With B1WC, we obtain for Bi2S4Sr (Cmcm) a theoretical energy gap of 1.63 eV.

With DFT-PBEsol, we obtain for Zr2Al3 (Fdd2) a density of states within about 0.2 eV of the Fermi energy of 0.571 states/eV per atom.

Calculations on Cu2Lu2PbS6Sr (Amm2) with MACE-MPA-0 (machine-learned potential) yield an atomic volume of 21.2 A^3/atom.

Calculations on CoFe3MnNi (P4mm) (-0.8% biaxial strain in the (001) plane) with PBEsol+SOC yield a magnetic moment of 1.80 μB per atom.